Simulation summary

Compound & Case & Method & Remark & Result \\
\hline
a-HfO$_2$ slab with 6.7 surface OH per nm² & reaction MoO2Cl2 → MoO2Cl* + Cl* at a full inhibitor layer of butylphosphonic acid (bound by BuPO3H2 + OH* → PC4H10O3* + H2O; 3.3 per nm²), less one molecule per cell,, 1.19 nm² of surface per supercell & r²SCAN+rVV10 & not checked against measurements; one patch of a glass that a learned potential made & TS energy relative to separated reactants -0.77 eV; E$_a$ from the adsorbed state 0.33 eV; increase in TS energy caused by the inhibitor, relative to the uninhibited surface, each at its best site 0.97 eV; reaction energy from the separated reactants to the adsorbed products -1.14 eV \\
clean Mo(110) & reaction Mo(PhEt)2 → Mo(PhEt)* + PhEt* (Mo(PhEt)2 = bis(ethylbenzene)molybdenum) at a full inhibitor layer of pyridine (bound by pyridine → C5H4N* + ½ H2; 4.6 per nm²), less one molecule per cell,, 1.54 nm² of surface per supercell & optB88-vdW//r²SCAN+rVV10 & not checked against measurements; a structure isn't fully relaxed; from a constrained structure, not a true saddle & TS energy relative to separated reactants 4.67 eV; increase in TS energy caused by the inhibitor, relative to the uninhibited surface, each at its best site 7.60 eV \\
sp²-bonded amorphous phase of BN & reaction B-N + NH3 → B-NH2 + H-N of one molecule with one B-N bond, single reaction site chosen for low E$_{TS}$ and low E$_{product}$, 1.51 Å bond, first shell of attacked B: 3 N, of leaving N: 3 B, θ at N = 105° and 135° relative to the bond & r²SCAN+rVV10 & barely checked against measurements; the glass is a bond-switching model; probably about 0.2 eV too low, to judge by coupled cluster on molecules; the highest of 2 saddles & relative TS energy ΔE$_{TS}$ (w.r.t. the gas-phase reactant and guest-free glass) -0.64 eV \\
clean Cu(111) & reaction [I]* + Ru(EtCp)2 → EtCp* + [I]Ru(EtCp) (Ru(EtCp)2 = bis(ethylcyclopentadienyl)ruthenium) at a full inhibitor layer of iodoethane (bound by EtI → C2H5* + I*; 2.7 per nm²), less one molecule per cell,, 1.48 nm² of surface per supercell & optB88-vdW//r²SCAN+rVV10 & not checked against measurements; an unconfirmed saddle & TS energy relative to separated reactants 0.85 eV; E$_a$ from the adsorbed state 2.08 eV \\